First-principles data

Compound & Space group & Case & Theory & Poisson's ratio (Hill average) & Longitudinal speed of sound in a polycrystal [km/s] & Transverse speed of sound in a polycrystal [km/s] & Elastic Debye temperature [K] & observed \\
\hline
cubic SrHfO3 & Pm-3m & - & r²SCAN & 0.247 & 6.582 & 3.817 & 525.3 & SrHfO3 (orthorhombic perovskite, Pnma): longitudinal speed of sound = 6118 m/s (ceramic, 298 K, 91% dense, ultrasonic pulse-echo), transverse speed of sound = 3531 m/s, or 3.531 km/s (ceramic, 298 K, 91% dense, ultrasonic pulse-echo), Debye temperature = 490 K (ceramic, from elastic constants, 91% dense, ultrasonic pulse-echo) \\
InN$_{4}$Sc$_{3}$ & Pm$\bar{3}$m & - & LDA & 0.224 & 8.598 & 5.127 & 753.1 & - \\
sulvanite-type copper tantalum sulfide & P$\bar{4}$3m & - & r²SCAN+rVV10 & 0.244 & 4.027 & 2.342 & 284.0 & - \\
LiGaC & F-43m & - & PBEsol & 0.143 & 7.872 & 5.080 & 761.9 & - \\
rocksalt cadmium telluride & Fm$\bar{3}$m & - & PBE & 0.325 & 3.228 & 1.645 & 179.1 & CdTe (cubic, F-43m): Debye temperature = 162 K (300 K); CdTe (zincblende, F-43m): Poisson's ratio = 0.41, longitudinal speed of sound = 3.4 km/s (300 K), transverse speed of sound = 1.7 km/s (300 K) \\
rocksalt magnesium sulphide & Fm$\bar{3}$m & - & PBE & 0.217 & 7.392 & 4.446 & 559.8 & - \\
rock-salt YAs & Fm-3m & - & r²SCAN & 0.215 & 5.364 & 3.230 & 365.2 & - \\
arsenolite (arsenic(III) oxide) & - & - & r²SCAN+D3(BJ) & 0.183 & 2.713 & 1.691 & 219.1 & As2O3 (amorphous): Poisson's ratio = 0.32; As2O3 (phase not stated): Debye temperature = 140 K (measured at about half the Debye temperature) \\
O$_{3}$SnZr & Pm$\bar{3}$m & at 5 GPa & BLYP & 0.304 & 6.747 & 3.580 & 488.5 & - \\
rock-salt HfC & Fm-3m & - & r²SCAN & 0.190 & 6.375 & 3.942 & 558.7 & Poisson's ratio = 0.18 (cubic), Debye temperature = 461 K (NaCl type, 298 K, diffraction, X-ray Debye-Waller factors) \\
O$_{4}$SiSn & F$\bar{4}$3m & - & AM05 & 0.421 & 6.963 & 2.567 & 305.0 & - \\
cubic strontium stannate & Pm$\bar{3}$m & at 12 GPa & PBE & 0.274 & 7.197 & 4.019 & 567.7 & - \\